in-plane Ag diffusion in the Σ5 (310)/[001] symmetric tilt GB of BCC Mo / DFT-r2SCAN (remark: this method missed its lab check) / segregation energy from the Mo lattice interior, most stable bulk site as reference (negative = stable segregation) -0.73 eV
(101) surface of α-cristobalite SiO₂ with 4.9 Q³ silanols per nm², reaction O-GaMe2* + AcOH → O-GaMe(OAc)* + CH4 (co-reactant's ligand exchange; following O-H* + GaMe3 → O-GaMe2* + CH4; the grafted Ga is bonded to one O and one OH of the surface), cell area 1.63 nm² / r2SCAN+rVV10 (remark: this method missed its lab check on barriers) / energy barrier relative to the adsorbed reactants 0.73 eV / energy of the activated complex with the isolated reactants taken as zero -0.30 eV / reverse barrier from the adsorbed products 0.86 eV
ScF3(100) at its fivefold site, ligand transfer F* + GeCl4 → Cl* + GeFCl3, which hands Cl to a top Sc atom (originally bonded to 5 F), 1.62 nm² cell / r2SCAN+rVV10 (remark: not checked against measurements) / binding energy of the reactant on the surface before reaction (negative if bound) -0.85 eV / ΔEr from isolated reactants to desorbed products 0.12 eV / reaction energy to the adsorbed products, referenced to the separated reactants, excluding desorption -0.52 eV / desorption energy of the product molecule 0.64 eV
AlSb [F-43m], recoiling Sb atom, bonded to 4 Al, 144-atom cell at 0 K, kicked along [0.17 -1 0.01], 48° from pointing at a bonded neighbour, on a line that passes 1.8 Å from the Al atom 4.8 Å ahead, one trajectory after a recoil of 14.3 eV / HSE06 on r2SCAN geometries (remark: not checked against measurements) / highest potential energy of any trajectory frame, referenced to the ideal crystal 11.57 eV
Si₀.₅Ge₀.₅(100)-(2×1) with one H on each dimer atom, then O added at 1.6 per nm², recoil ejection of SiH from the surface, simulated at 0 K in a 1.22 nm² cell, one trajectory: SiH (2 Si-Ge and 1 Si-O bonds to the surface, Si 1.36 Å below the highest atom) kicked as a whole along the outward normal with 11.69 eV / r2SCAN molecular dynamics / change in potential energy ΔU at t = 6.11 fs 1.20 eV / change in potential energy ΔU at t = 12.92 fs 3.71 eV / change in potential energy ΔU at t = 19.96 fs 5.29 eV / change in potential energy ΔU at t = 30.08 fs 6.25 eV / change in potential energy ΔU at t = 42.14 fs 7.21 eV / change in potential energy ΔU at t = 56.86 fs 7.77 eV
the gas-phase oxidative addition Rh(CH2CHCH2)(CO) + CH3OH → RhH(CH2CHCH2)(CH3O)(CO) / ωB97M-V//ωB97X-D3(BJ) (remark: this method missed its lab check on activation energies) / ΔH‡ (298 K, singlet path, vs. separated reactants) 45.2 kJ/mol
amorphous In₂O₃, O atom (bonded to 4 In; 2.99 Å from the defect) at an O vacancy (charge 0; the missing O was bonded to 4 In; nearest metals In at 2.0 Å, In at 2.1 Å, In at 2.3 Å, In at 2.8 Å and In at 3.4 Å) / LAK on r2SCAN geometries (remark: such values missed their lab check; a learned potential made the glass; the structure isn't a minimum in HSE06; it may ionize in a larger cell) / NQCC C_Q for ¹⁷O -2.23 MHz
α-quartz GeO₂, V_O–Cl_O complex, in the lowest-lying minimum on its diffusion path / DFT-HSE06 (remark: the pair may not be bound; a rival form or path lies close; depends on the cell's size; not checked against measurements) / lowest of the three principal elastic dipole components, charge +3, Fermi level pinned to the VBM (positive = lattice dilation) -10.9 eV / intermediate principal double-force moment of the defect (elastic dipole, positive = expansive), charge +3, Fermi level at the top of the valence band 3.1 eV / largest principal value of the elastic dipole tensor in charge state +3 with the Fermi level at the VBM (positive for lattice expansion) 4.6 eV
hexagonal BN, O_N–O_N complex, at the measured lattice, charge -1, spin 1/2, about C1 symmetry, nucleus: O with 2 B at 1.40 to 1.41 Å, part of the defect, 1.41 Å from the atom with the most spin / DFT-HSE06 / ¹⁷O Fermi contact term -12.8 MHz / ¹⁷O anisotropic hfi parameter (A∥ − a)/2 -14.5 MHz / ¹⁷O nuclear quadrupole coupling e²Qq/h 6.32 MHz / ηQ 0.40 / spin density integrated over the atom's Voronoi cell 0.077 electrons / spin-up minus spin-down s occupation in the atom's PAW sphere 0.002 electrons
Al3 Ga1 P4 [P4̄3m, #215], Co_Ga center, alloy with ordered site occupancies / DFT-HSE06 (remark: this method missed its lab check) / lower limit of the stable charge states -1 e
Ta5N6 [P63/mcm], C trapped at a vacancy of N, C next to 5 Ta and 1 N, including the vacancy's formation, C taken from diamond, removed N referred to the pure element / RPBE on rescaled r2SCAN geometries (remark: not checked against measurements; the real crystal is probably full of vacancies, unlike this ideal one) / solution energy without ZPE correction 0.55 eV
4H-SiC, P_C–Mg_Si complex, 4H polytype, 0 charge state, Cs symmetry close to C_3v / PBEsol at r2SCAN's lattice / average Mg–C bond length over 2 bonds to the defect Mg 2.045 angstrom